DFT-r2SCAN run on ZnCuScP₂ [P3m1] finished: density = 4.82 g/cm³, energy above competing phases = -22 meV/atom, cohesive energy = 4.06 eV/atom
r2SCAN+rVV10 run on α-cadmium chromate finished: density = 4.52 g/cm³, energy above competing phases = -96 meV/atom, cohesive energy = 4.48 eV/atom; vs experiment: density = 4.42 g/cm³
r2SCAN+D3 run on Zn₄Rb₂As₃H [P3̄m1] finished: density = 4.80 g/cm³, energy above competing phases = 77 meV/atom
DFT-PBEsol run on PtMgH [P4/mmm] finished: density = 10.64 g/cm³, states at Fermi level = 0.22 per eV per atom
r2SCAN+rVV10 run on cesium auride oxide [Pm3̄m] finished: density = 5.45 g/cm³, energy above competing phases = 90 meV/atom, cohesive energy = 2.58 eV/atom
r2SCAN+rVV10 run on Hg₄SbCl₅ [P1] finished: density = 6.55 g/cm³, energy above competing phases = 60 meV/atom, cohesive energy = 1.91 eV/atom
r2SCAN+rVV10 run on LaNb2Si2C [P4/mmm] finished: density = 6.16 g/cm³, energy above competing phases = 75 meV/atom, cohesive energy = 6.53 eV/atom, states at Fermi level = 0.55 per eV per atom
DFT-PBEsol run on AlCsGeS₄ [I222] finished: density = 2.81 g/cm³
DFT-r2SCAN run on Au₂Ta [I4/mmm] finished: density = 18.29 g/cm³, energy above competing phases = 15 meV/atom, cohesive energy = 4.97 eV/atom, states at Fermi level = 0.53 per eV per atom
r2SCAN+rVV10 run on BiMgSrSb [P4/nmm] finished: density = 5.97 g/cm³, energy above competing phases = 28 meV/atom, cohesive energy = 3.10 eV/atom, states at Fermi level = 0.21 per eV per atom
DFT-PBEsol run on CuYSi [P6₃/mmc] finished: density = 5.55 g/cm³, states at Fermi level = 0.44 per eV per atom
DFT-r2SCAN run on BaMg2Si2 [I4/mmm] finished: density = 3.38 g/cm³, energy above competing phases = -10 meV/atom, cohesive energy = 3.36 eV/atom, states at Fermi level = 0.15 per eV per atom
DFT-r2SCAN run on Sm₂VO₈P [I4̄m2] finished: density = 5.28 g/cm³, energy above competing phases = 6 meV/atom
DFT-r2SCAN run on TaZrN₃ [C2/m] finished: density = 7.82 g/cm³, cohesive energy = 6.96 eV/atom
DFT-r2SCAN run on Pt₂KSe₃ [R3̄m] finished: density = 7.16 g/cm³, energy above competing phases = -58 meV/atom, cohesive energy = 4.05 eV/atom
DFT-r2SCAN run on Ti₄RhN₃ [R3̄m] finished: density = 6.40 g/cm³, cohesive energy = 6.44 eV/atom, states at Fermi level = 0.632 per eV per atom